Calculated properties

gas-phase dissociative ionization e⁻ + ZrCl(OMe)3 → Zr(OMe)3 + Cl⁺ + 2 e⁻; r2SCAN-D4//ωB97X-D3(BJ) (remark: not checked against measurements); thermodynamic threshold energy at 0 K 18.20 eV
clean (110)-oriented InP surface, reaction PH2C(CH3)3(g) → PHC(CH3)3* + H* (dissociative adsorption; PHC(CH3)3 goes to the In atom and H to the P atom) at two bonded surface atoms (bare In and bare P), in-plane supercell area of 1.47 nm²; HSE06-D3(BJ)//r2SCAN+rVV10 (remark: not checked against measurements); adsorption energy prior to reaction (negative values indicate binding) -1.35 eV; energy of reaction from isolated reactants to product -1.08 eV
a 4-atom Rh cluster on bare RuO2(110), lowest form found, unreacted with the surface; r2SCAN+rVV10 (remark: this method missed its lab check; the slab's magnetism may be an artefact; its magnetic state differs between methods); E_b = [n E_adatom/slab − E_cluster/slab − (n − 1) E_slab]/n 1.04 eV; energy required to detach a single atom from the cluster onto the bare surface as an isolated adatom 1.63 eV; formation energy per metal atom (reference: bulk metal) 1.50 eV; E_b = (E_slab + n E_atom − E_cluster/slab)/n 4.29 eV; energy to split into supported clusters of 2 and 2 atoms 2.31 eV
V_N near the Si₃N₄/Si(001) interface, 2.4 Å from interface 1 in a-Si₃N₄, coordinated by 3 Si; DFT-HSE06 (remark: one site in one model; this method missed its lab check); isotropic Si-29 hyperfine coupling constant of the atom with the largest spin density, charge state 0 -597.9 MHz
monoclinic ZrO₂ [P2₁/c, No. 14], Ge-on-Zr substitution next to a N-on-O substitution, defect charge -1, O site with CN = 4, C1 point symmetry; RPBE at r2SCAN's lattice; N–Ge bond length at the defect 1.918 angstrom
TiN [Fm3̄m, No. 225], Ar at an interstitial site, Ar_N plus the displaced N atom, 1 bar Ar atmosphere, compound formation excluded; r2SCAN+rVV10 on rescaled r2SCAN geometries (remark: not checked against measurements; the small cell strains the interstitial, raising its energy); base-10 logarithm of the solid solubility of argon at 100 °C in atoms per matrix atom -205.8; base-10 logarithm of the solid solubility of argon at 400 °C in atoms per matrix atom -116.7; base-10 logarithm of the solid solubility of argon at 800 °C in atoms per matrix atom -75.4
amorphous InGaZnO4 (cooled at 270 K/ps), Zn atom (bonded to 5 O; 3.52 Å from the defect) at an O vacancy (charge 0; the missing O was bonded to 2 In and 2 Zn; nearest metals In at 1.4 Å, Zn at 2.0 Å, Zn at 2.0 Å, Zn at 3.3 Å and Ga at 3.3 Å); HSE06 on r2SCAN geometries (remark: such values missed their lab check; a learned potential made the glass; the structure isn't a minimum in HSE06; includes a lasting rearrangement of the glass); nuclear quadrupole coupling constant C_Q of ⁶⁷Zn -16.4 MHz
elementary step CH₃OH* → CH₂OH* + H* on EtCp-covered Ru(0001) (1.9 EtCp nm⁻²), in-plane cell area 1.59 nm²; harmonic transition-state theory on optB88-vdW//rev-vdW-DF2 (remark: the same calculation in rev-vdW-DF2 missed its lab check on clean surfaces' barriers; any barrier to entering the layer is left out); log10(s_r) at 300 °C, with s_r the reactive sticking coefficient without blocking by the layer -4.9